DFT results

LAK on r2SCAN geometries run on amorphous InGaZnO4 of low density (5.24 g/cm³), In atom (neighbours O at 2.06, 2.06, 2.21, 2.23 and 2.23 Å; nearest metal Zn at 3.14 Å; 5.02 Å from the defect) at an O vacancy (charge +1; the missing O was bonded to 2 Ga and 1 Zn; nearest metals Ga at 1.6 Å, Ga at 1.8 Å, Zn at 2.0 Å, Zn at 3.1 Å and Ga at 3.7 Å) (remark: a learned potential made the glass; this form is never the stable one in HSE06) finished: net s spin on the atom (in its PAW sphere) = 0.001 electrons, net p spin on the atom (in its PAW sphere) = 0.002 electrons, net d spin on the atom (in its PAW sphere) = 0.001 electrons
LAK on r2SCAN geometries run on amorphous gallium zinc oxide with an atomic Ga:Zn ratio of 5:1, Ga atom (neighbours O at 1.83, 1.89 and 1.90 Å; H at 1.57 Å; nearest metal Ga at 3.00 Å; 1.57 Å from the defect) at an O vacancy holding one H (charge 0; as H on metal; the missing O was bonded to 3 Ga; nearest metals Ga at 1.7 Å, Ga at 2.2 Å, Ga at 2.4 Å, Ga at 3.1 Å and Zn at 3.5 Å) (remark: a learned potential made the glass; this form is never the stable one in HSE06) finished: net s spin on the atom (in its PAW sphere) = -0.008 electrons, net p spin on the atom (in its PAW sphere) = 0.001 electrons, net d spin on the atom (in its PAW sphere) = 0.012 electrons